Simulation summary

Calculations on Mn3SnB in Pm-3m, no. 221 with DFT-r2SCAN yield a cell volume per atom of 14.5 Å³/atom.
Calculations on CuZnO2 in C2/m with DFT-r2SCAN yield a cell volume per atom of 10.0 Å³/atom.
With DFT-r2SCAN, we obtain for LiRuO3 in R-3, no. 148 a cell volume per atom of 10.6 Å³/atom.
With r2SCAN+rVV10, we obtain for AuSn2SiAs3 in Pc, no. 7 a cell volume per atom of 23.4 Å³/atom.
With DFT-r2SCAN, we obtain for LiMnP in Pbam a cell volume per atom of 16.3 Å³/atom.
With DFT-r2SCAN, we obtain for PdSc2O4 in Immm, no. 71 a cell volume per atom of 12.5 Å³/atom.
With DFT-r2SCAN, we obtain for Ag2Zn3SiAs4 in Pmma, no. 51 a cell volume per atom of 20.4 Å³/atom.
With DFT-r2SCAN, we obtain for InGa2Ge3 in Cm, no. 8 a cell volume per atom of 22.8 Å³/atom.
With DFT-r2SCAN, we obtain for Sr3MgGeP4 in P212121, no. 19 a cell volume per atom of 26.0 Å³/atom.
With r2SCAN+rVV10, we obtain for NaSrCd2GeBi in P-3m1, no. 164 a cell volume per atom of 26.3 Å³/atom.
Calculations on CeScCdH7 in Cm, no. 8 with r2SCAN+rVV10 yield a cell volume per atom of 10.2 Å³/atom.
Calculations on Cu4FeAl3O8 in P2/m, no. 10 with r2SCAN+U yield a cell volume per atom of 10.3 Å³/atom.
Calculations on Eu3Hf3Sb4 in R-3m, no. 166 with DFT-r2SCAN yield a cell volume per atom of 29.5 Å³/atom.
Calculations on NaNbN2 in R-3m, no. 166 with DFT-r2SCAN yield a cell volume per atom of 11.9 Å³/atom.
With DFT-r2SCAN, we obtain for TiPtCu2 in Pmmn a cell volume per atom of 13.5 Å³/atom.
With DFT-r2SCAN, we obtain for Rb2HgP in R-3m, no. 166 a cell volume per atom of 36.2 Å³/atom.
Calculations on BaAuP in P63/mmc with r2SCAN+rVV10 yield a cell volume per atom of 25.4 Å³/atom.
With DFT-r2SCAN, we obtain for Sr2CuNiCoFeN4 in P1, no. 1 a cell volume per atom of 13.8 Å³/atom.
With DFT-r2SCAN, we obtain for ScW in P4/nmm, no. 129 a cell volume per atom of 20.3 Å³/atom.
Calculations on Sn7NbS12 in Pm, no. 6 with DFT-r2SCAN yield a cell volume per atom of 24.4 Å³/atom.
With DFT-r2SCAN, we obtain for Al2TaO5 in P21/c, no. 14 (NM calculation) a cell volume per atom of 10.0 Å³/atom.
Calculations on CdMn3Ti2O8 in C2221 with r2SCAN+U yield a cell volume per atom of 12.0 Å³/atom.
Calculations on BaNi2Cu2Au2ZnSn2 in P21/m, no. 11 with DFT-r2SCAN yield a cell volume per atom of 18.7 Å³/atom.
Calculations on TiTeF8 in P21/m, no. 11 with r2SCAN+rVV10 yield a cell volume per atom of 15.7 Å³/atom.
With DFT-r2SCAN, we obtain for AlSi6 in P-3m1, no. 164 a cell volume per atom of 20.2 Å³/atom.
With r2SCAN+rVV10, we obtain for Ag4ZnS3 in P1, no. 1 a cell volume per atom of 18.9 Å³/atom.
With DFT-r2SCAN, we obtain for TiW3Mn4 in Im-3m a cell volume per atom of 13.1 Å³/atom.
Calculations on Ba4CaGe in P21/m, no. 11 with DFT-r2SCAN yield a cell volume per atom of 52.4 Å³/atom.
With r2SCAN+rVV10, we obtain for LaBiO2 in P-3, no. 147 a cell volume per atom of 20.8 Å³/atom.
With DFT-r2SCAN, we obtain for La3O4F in R-3m, no. 166 a cell volume per atom of 19.8 Å³/atom.
Calculations on LiGaSi2 in Imm2, no. 44 with DFT-r2SCAN yield a cell volume per atom of 17.5 Å³/atom.
Calculations on SnGeO in R-3m, no. 166 with r2SCAN+rVV10 yield a cell volume per atom of 22.3 Å³/atom.